DFT results

CaSn4Te5 (R-3m) by r2SCAN+rVV10 -> shear modulus G 29 GPa, Young's modulus (Y) 73 GPa